With DFT (r2SCAN), we obtain for a dilute Si impurity in L12-ordered Cu3Ag (remark: it replaces Ag) a dissolution energy at saturation of -0.06 eV and a solute-induced volume change of -5.0 Å³ per solute atom.

Calculations on a dilute Sr impurity in tetragonal Zr2Co2In (P4/mbm, No. 127) with DFT (r2SCAN) (remark: it replaces Zr) yield a dissolution energy at saturation of 3.13 eV and a solute-induced volume change of 12.2 Å³ per solute atom.

With DFT (r2SCAN), we obtain for a dilute Si impurity in cubic Ti8CN7 (Fm-3m, No. 225) (remark: it replaces Ti) a dissolution energy at saturation of 2.33 eV and a solute-induced volume change of -3.0 Å³ per solute atom.

With DFT (r2SCAN), we obtain for a dilute Cu impurity in α-tantalum hemicarbide (P-3m1, No. 164) (remark: it replaces Ta) a dissolution energy at saturation of 2.76 eV and a solute-induced volume change of -2.5 Å³ per solute atom.

Calculations on the dilute point defect Ti_Co in tetragonal dicobalt boride (I4/mcm, No. 140) with DFT (r2SCAN) yield a dissolution energy at saturation of 1.49 eV, a solute-induced volume change of 4.5 Å³ per solute atom and a solute magnetic moment of -0.2 Bohr magnetons.

With DFT (r2SCAN), we obtain for the dilute point defect C_B in CrB-type nickel monoboride a dissolution energy at saturation of 2.76 eV and a solute-induced volume change of 0.1 Å³ per solute atom.

With DFT (r2SCAN), we obtain for a dilute La impurity in hexagonal Mn3Al10 (P63/mmc, No. 194) (remark: it replaces Al) a dissolution energy at saturation of 2.71 eV and a solute-induced volume change of 23.5 Å³ per solute atom.

With DFT (r2SCAN), we obtain for a dilute Al impurity in cubic Ti3Cu3O (Fd-3m, No. 227) (remark: it replaces Cu) a dissolution energy at saturation of -0.17 eV and a solute-induced volume change of 2.6 Å³ per solute atom.

With DFT (r2SCAN), we obtain for a dilute Si impurity in orthorhombic VNiP (Pnma, No. 62) (remark: it replaces P) a dissolution energy at saturation of -0.06 eV and a solute-induced volume change of 1.1 Å³ per solute atom.

With DFT (r2SCAN), we obtain for a dilute Cu impurity in monoclinic Ni3Sn4 (C2/m, No. 12) (remark: it replaces Ni) a dissolution energy at saturation of 0.14 eV and a solute-induced volume change of 3.2 Å³ per solute atom.

Calculations on a dilute As solute in orthorhombic MnCoSi (Pnma) with DFT (r2SCAN) (remark: it replaces Si) yield a dissolution energy at saturation of 0.73 eV and a solute-induced volume change of 2.9 Å³ per solute atom.

Calculations on a dilute Si impurity in cubic ScCo3C (Pm-3m, No. 221) with DFT (r2SCAN) (remark: it replaces Sc) yield a dissolution energy at saturation of 1.84 eV and a solute-induced volume change of -8.2 Å³ per solute atom.

With DFT (r2SCAN), we obtain for a dilute Mn impurity in D019 Fe3Sn (P63/mmc, No. 194) (remark: it replaces Fe) a dissolution energy at saturation of 0.03 eV, a solute-induced volume change of 1.5 Å³ per solute atom and a solute magnetic moment of 3.4 Bohr magnetons.

With DFT (r2SCAN), we obtain for a dilute Cr solute in Ba2ZrRuO6 (Fm-3m) (remark: it replaces Ru) a dissolution energy at saturation of 0.18 eV, a solute-induced volume change of -2.1 Å³ per solute atom and a solute magnetic moment of -2.4 Bohr magnetons.

With DFT (r2SCAN), we obtain for a dilute Sr impurity in hexagonal zirconium monotelluride (P-6m2, No. 187) (remark: it replaces Zr) a dissolution energy at saturation of 2.44 eV and a solute-induced volume change of 18.6 Å³ per solute atom.

With DFT (r2SCAN), we obtain for a dilute Fe solute in Sc8C4N (R-3m) (remark: it replaces Sc) a dissolution energy at saturation of 1.22 eV, a solute-induced volume change of -8.2 Å³ per solute atom and a solute magnetic moment of -3.0 Bohr magnetons.